According to BEEF-vdW, InMnF3 [Ama2] (remark: not the ground state; doubtful: it includes the strain energy of another functional's geometry) has a heat of formation of -2.22 eV per atom.
According to r2SCAN+SOC, ZrPd2Au [I4/mmm] (remark: doubtful: it includes the strain energy of another functional's geometry) has a heat of formation of -0.77 eV per atom.
At the LAK level, LaAg2Sn2 [P4/nmm] (remark: doubtful: it includes the strain energy of another functional's geometry) shows a heat of formation of -0.29 eV per atom.
According to DFT (r2SCAN), SrInAlTe4 [P4/nbm] has a heat of formation of -0.97 eV per atom.
According to DFT (r2SCAN), V3Co7 [C2/m] has a heat of formation of 0.00 eV per atom.
At the hybrid DFT (HSE06) level, SnGeTe2S2 [C2] shows a heat of formation of -0.22 eV per atom.
According to DFT-PBEsol, Mn4Fe3NiGe4 [Imm2] has a heat of formation of -0.17 eV per atom.
At the MACE-MPA-0 (machine-learned potential) level, Mo3Cu [Pm-3n] shows a heat of formation of 0.11 eV per atom.